compound  system  theory  mean distance from O to 2 C neighbours (for the defect's O with the shorter distance to its nearest C, 96-site cell, one k-point) [Å]  mean distance from O to 3 C neighbours (for the defect's O with the longer distance to its nearest C, 96-site cell, one k-point) [Å]  net spin moment [μB]
cubic diamond (C)  O(C)–O(C) center, charge state +1, Cs symmetry  DFT (r2SCAN)  1.408  1.520  1